Calculated properties

* difluorochloronium tetrafluoroborate (space group P2$_{1}$/c): r2SCAN+rVV10 formation enthalpy -1.91 eV/atom; vs experiment: (ClF2)(BF4) (phase not stated): formation enthalpy -333.3 kcal/mol (298 K)